Computed values

Crystal, Symmetry, Case, Theory, Formation energy per atom [eV/atom], experimental value
Cu2TiSe3, C2/m, -, DFT (r2SCAN), -0.76, -
Mg3N2, Pn-3m, -, DFT (r2SCAN), -0.49, Mg3N2 (Ia-3): formation enthalpy -460.8 kJ/mol (298 K)
Bi2Sn2S5, Pnma, -, rev-vdW-DF2, -0.45, -
PtSbS, P2₁3, -, DFT (r2SCAN), -0.46, -
Ga2Si3O8, P-1, no spin, r²SCANh, -2.57, -
Pt₅TiP, P4/mmm, -, DFT (r2SCAN), -0.73, -
NiY₂BaO₅, Immm, -, r²SCAN+U, -3.13, -
Sc2GeO2, I4/mmm, -, r²SCAN+rVV10, -2.60, -
In₅Se₈, P-42m, -, r²SCAN+rVV10, -0.57, -
Nb₂CdPb₃O₉, Cm, -, DFT (r2SCAN), -2.08, -
SiPN₃, P2₁, -, DFT (r2SCAN), -0.81, -
Ag₂KAsO₄, I-42m, -, r²SCAN+rVV10, -1.17, -